{"compound": "a-Al₂O₃ with a surface OH coverage of 7.2 per nm²", "system": "MoO2Cl2 adsorbed on a full inhibitor layer of benzotriazole (bound by benzotriazole + OH* → C6H4N3* + H2O; 3.6 per nm²), less one molecule per cell,, 1.11 nm² cell", "method": "HSE06-D3(BJ)//r2SCAN+rVV10", "remark": "not checked against measurements; includes a rearrangement of the surface; one patch of a glass that a learned potential made; the slab has a lower form", "molecular adsorption energy (negative if bound) [eV]": -1.39}
{"compound": "amorphous HfO2 with 6.7 OH per nm²", "system": "tetrakis(tert-butoxo)hafnium adsorbed on a full inhibitor layer of ethanol (bound by EtOH + OH* → C2H5O* + H2O; 5.9 per nm²), 1.19 nm² cell", "method": "optB88-vdW//r2SCAN+rVV10", "remark": "not checked against measurements; crowded by its periodic images; one patch of a glass that a learned potential made", "molecular adsorption energy (negative if bound) [eV]": -1.45}
{"compound": "amorphous SiO2 with 4.1 OH per nm²", "system": "MoO2Cl2 adsorbed on a full inhibitor layer of acetic acid (bound by AcOH + OH* → C2H3O2* + H2O; 3.4 per nm²), less one molecule per cell,, 1.45 nm² cell", "method": "ωB97M-V//r2SCAN+rVV10", "remark": "not checked against measurements; one patch of a glass that a learned potential made; the slab has a lower form", "molecular adsorption energy (negative if bound) [eV]": -0.86}
{"compound": "bare copper(111)", "system": "tetrakis(dimethylamido)hafnium adsorbed on a full inhibitor layer of 1,2,4-triazole (bound by triazole → C2H2N3* + ½ H2; 5.4 per nm²), 1.48 nm² cell", "method": "r2SCAN+rVV10", "remark": "not checked against measurements", "molecular adsorption energy (negative if bound) [eV]": -1.95}
{"compound": "bare molybdenum(110)", "system": "tricarbonyl(trimethylenemethane)ruthenium adsorbed on a full inhibitor layer of acetylacetone (enol) (bound by Hacac → C5H7O2* + ½ H2; 3.3 per nm²), less one molecule per cell,, 1.54 nm² cell", "method": "rev-vdW-DF2//r2SCAN+rVV10", "remark": "not checked against measurements; it binds more strongly between the inhibitors", "molecular adsorption energy (negative if bound) [eV]": -0.40}
{"compound": "a-Ta₂O₅ with a surface OH coverage of 4.7 per nm²", "system": "MoCl5 adsorbed, 1.27 nm² cell", "method": "r2SCAN+rVV10", "remark": "not checked against measurements; includes a surface proton's move; one patch of a glass that a learned potential made; the slab has a lower form", "molecular adsorption energy (negative if bound) [eV]": -2.54}
{"compound": "bare ruthenium(0001)", "system": "(1-ethyl-1,4-cyclohexadiene)(ethylbenzene)ruthenium adsorbed on a full inhibitor layer of ethanol (bound by EtOH → C2H5O* + ½ H2; 5.7 per nm²), 1.57 nm² cell", "method": "optB88-vdW//r2SCAN+rVV10", "remark": "not checked against measurements", "molecular adsorption energy (negative if bound) [eV]": -0.98}
{"compound": "bare tungsten(110)", "system": "tetrakis(ethylmethylamido)hafnium adsorbed on a full inhibitor layer of butanethiol (bound by BuSH → C4H9* + S* + ½ H2; 2.7 per nm²), 1.48 nm² cell", "method": "r2SCAN+rVV10", "remark": "not checked against measurements", "molecular adsorption energy (negative if bound) [eV]": -1.10}
{"compound": "amorphous Si3N4 with 4.3 NH2 and 4.3 NH per nm²", "system": "RuO4 adsorbed, 1.16 nm² cell", "method": "HSE06-D3(BJ)//r2SCAN+rVV10", "remark": "not checked against measurements; an electron probably moves on adsorption; its electronic state is in doubt; one patch of a glass that a learned potential made; the slab has a lower form", "molecular adsorption energy (negative if bound) [eV]": -0.78}
{"compound": "adsorbate-free Si₀.₅Ge₀.₅(100) with p(2×2) dimer buckling", "system": "GeH4 adsorbed, 1.22 nm² cell", "method": "rev-vdW-DF2//r2SCAN+rVV10", "remark": "not checked against measurements; one random arrangement of the alloy", "molecular adsorption energy (negative if bound) [eV]": -0.37}
{"compound": "hydroxylated (1̄11) surface of monoclinic ZrO₂, with 4.5 bridging OH groups per nm²", "system": "MoCl5 adsorbed on a full inhibitor layer of (dimethylamino)trimethylsilane (bound by SiMe3(NMe2) + H* → SiC3H9* + C2H7N; 3.0 per nm²), less one molecule per cell,, 1.33 nm² cell", "method": "rev-vdW-DF2//r2SCAN+rVV10", "remark": "not checked against measurements; includes a rearrangement of the surface", "molecular adsorption energy (negative if bound) [eV]": -1.67}
{"compound": "a-TiO₂ with a surface OH coverage of 4.1 per nm²", "system": "HfCl4 adsorbed on a full inhibitor layer of trimethoxy(propyl)silane (bound by Si(nPr)(OMe)3 + H* → SiC5H13O2* + CH4O; 2.0 per nm²), less one molecule per cell,, 1.46 nm² cell", "method": "rev-vdW-DF2//r2SCAN+rVV10", "remark": "not checked against measurements; one patch of a glass that a learned potential made", "molecular adsorption energy (negative if bound) [eV]": -1.50}
{"compound": "NH₂/NH₃-terminated AlN(0001), with NH₂ on 3/4 and NH₃ on 1/4 of the topmost Al atoms", "system": "tetrakis(ethylmethylamido)hafnium adsorbed, 1.00 nm² cell", "method": "rev-vdW-DF2//r2SCAN+rVV10", "remark": "not checked against measurements; crowded by its periodic images; the polar slab has an unscreened field", "molecular adsorption energy (negative if bound) [eV]": -0.88}
{"compound": "amorphous Si₂N₂O with surface coverages of 1.7 nm⁻² for NH₂, 3.4 nm⁻² for OH and 3.4 nm⁻² for NH", "system": "(tert-butyl)phosphine adsorbed, 1.18 nm² cell", "method": "ωB97M-V//r2SCAN+rVV10", "remark": "not checked against measurements; one patch of a glass that a learned potential made; the slab has a lower form", "molecular adsorption energy (negative if bound) [eV]": -0.58}